Computed values

Formula, Case, Theory, Remark, "C 1s binding energy (referenced to the vacuum level of the adsorbate-free surface, calibrated to one measured line) [eV]"
bare monoclinic HfO2(-111), "C atom (bonded to 3 H and C) of intact adsorbed Pt(MeCp)Me3, coverage 0.76 per nm²", HSE06 ΔSCF on r2SCAN+rVV10 geometries, "its lab check passed, but had no case like this", 290.36